First-principles data

crystal & symmetry & case & functional & remark & formation energy [eV] \\
\hline
monoclinic sodium indium phosphide NaInP & C2/m & neutral P$_\text{i}$, 36 atoms per supercell, pure elements as reference & vdW-DF3-opt1 & doubtful: it includes the strain energy of another functional's geometry & 0.85 \\
orthorhombic rubidium phosphide Rb$_{2}$P$_{3}$ & Fmmm & neutral Va$_\text{P}$ (site 1 of 2), P-rich case, periodic cell with 30 atoms & r2SCAN+D3(BJ) & - & 1.48 \\
tetragonal Sc$_{2}$FeAg intermetallic & P4/mmm & neutral Ag$_\text{Sc}$, 32 atoms per supercell, pure elements as reference & OFR2 & doubtful: it includes the strain energy of another functional's geometry & 1.33 \\
cubic sodium lutetium palladium oxide NaLuPd$_{6}$O$_{8}$ & Pm$\bar{3}$ & neutral O$_\text{i}$, 32 atoms per supercell, pure elements as reference & r2SCAN+D3(BJ)-ATM & - & 2.50 \\
tetragonal V$_{2}$Ti$_{4}$C$_{3}$N$_{3}$ & P4mm & neutral Va$_\text{V}$ (next to 5 C and 1 N), 48 atoms per supercell, pure elements as reference & HSE06 & doubtful: it includes the strain energy of another functional's geometry & 5.11 \\
tetragonal indium gallium aluminum nitride InGa$_{6}$AlN$_{8}$ & P$\bar{4}$m2 & neutral Va$_\text{Ga}$ (site 2 of 2), 32 atoms per supercell, pure elements as reference & PET-OMat-S (machine-learned potential) & - & 7.05 \\
tetragonal TiRh$_{2}$Pd intermetallic & P4/mmm & neutral Ti$_\text{Pd}$, 32 atoms per supercell, pure elements as reference & GAM & - & -0.82 \\
orthorhombic FeCoAl$_{12}$ intermetallic & Amm2 & neutral Va$_\text{Al}$ (next to 10 Al and 1 Co), 28 atoms per supercell, pure elements as reference & PBEsol & - & 0.12 \\
tetragonal W$_{5}$MoAl$_{2}$ intermetallic & P$\bar{4}$m2 & neutral Va$_\text{Mo}$, 32 atoms per supercell, pure elements as reference & PBEsol & - & 3.72 \\
KCrC4H4O10 & C2/m & neutral O vacancy (site 1 of 3), 40-atom cell, from the pure elements & HSE06 & - & 4.05 \\
MnRuFeGa & R3m & neutral Ga vacancy, 32-atom cell, from the pure elements & PBEsol & - & 3.62 \\
NbWS2Se2 & P3m1 & neutral Se vacancy (site 4 of 4), 48-atom cell, from the pure elements & r2SCAN+rVV10 & - & 2.22 \\